Calculated properties

SiH₄ on unpassivated, bare Cu(110) (non-dissociative adsorption, θ = 0.93 nm⁻²) was studied in rev-vdW-DF2 (remark: at best metastable, as a reacted form is lower in r2SCAN+rVV10), where its shortest bond from adsorbate Si to surface Cu equals 2.38 Å.